Cu2Au2Ag in C2/c, monoclinic, biaxially strained by +0.75% in the (001) plane
functional: DFT-r2SCAN
lattice constant a: 4.940 Å
lattice constant b: 13.76 Å
lattice constant c: 4.858 Å
density: 13.68 g/cm³
mean distance to the nearest neighbour: 2.690 Å
shortest distance from Ag to its first shell of neighbours: 2.713 Å

AgCd2InSe4 in Cm, monoclinic
functional: PET-OMat-S (machine-learned potential)
bulk modulus: 42 GPa

RbNaZn2P2 in P-3m1, trigonal
functional: SevenNet-0 (machine-learned potential)
shear modulus (Hill average): 17.90 GPa
Young's modulus (Hill average): 46.18 GPa
elastic constant C11: 84.49 GPa
elastic constant C12: 38.56 GPa
elastic constant C13: 14.62 GPa
elastic constant C33: 47.96 GPa

NbIr7 in Fm-3m
functional: DFT-PBEsol
volume: 14.3 Å³/atom

InGa2AlAs4 in Pmm2, orthorhombic, ε_biax = +2.4% in the (100) plane, all other strains zero
functional: DFT-r2SCAN
calculated smallest direct gap: 0.539 eV

Ti3NiPd2Ge3 in Amm2, +1.5% uniaxial strain along [100]
functional: DFT-PBEsol
volume: 14.7 Å³/atom

vacancy-ordered double perovskite Cs2PtBr6 in Fm-3m
functional: DFT-PBEsol
shear modulus (Hill average): 6.59 GPa
Young's modulus (Hill average): 16.53 GPa
elastic constant C11: 17.73 GPa
elastic constant C12: 7.94 GPa
elastic constant C44: 8.04 GPa

Al2O3 in R3m, +1.2% biaxial strain in the (10-10) plane
functional: DFT-r2SCAN
energy relative to the unstrained cell: 2.783 meV/atom
mean in-plane stress, positive in tension: 4.418 GPa

PdAu3 in I4/mmm
functional: EAM (force field)
energy relative to the Pmm2 structure: -5.150 meV/atom

InAl4Sb5 in I-4m2, -0.8% biaxial strain in the (001) plane
functional: PET-OMAD-S (machine-learned potential)
volume: 29.9 Å³/atom

K2CrO2 in P-3m1, trigonal
functional: DFT-HSE06
calculated band gap: 0.00 eV

Pd2PtIn3 in P-3m1, trigonal
functional: rev-vdW-DF2
calculated band gap: 0.00 eV

CsMgSbBr6 in P312, trigonal, at p = 3 GPa
functional: DFT-HSE06
calculated band gap: 3.36 eV

CdGaAsS in R3m, rhombohedral
functional: DFT-PBEsol
elastic Debye temperature: 278.3 K

Mn2Co3Tl in Cmmm, orthorhombic, at the lattice parameters of Mn2Co3Al
functional: DFT-PBEsol
remark: without LO-TO splitting
top optical phonon: 378 cm-1

In2Ga2SSe3 in Pm, -2% biaxial strain in the (001) plane
functional: HSE06+D3(BJ)
calculated band gap: 1.77 eV